Computed values

Within MACE-MPA-0 (machine-learned potential), InGaSc2Al4O12 (space group No. 2) (remark: doubtful: the cell and its end members may not have kept one structure) is found to have an energy of mixing from InScAl2O6 and GaScAl2O6 in the P21/c structure of 8.871 meV/atom.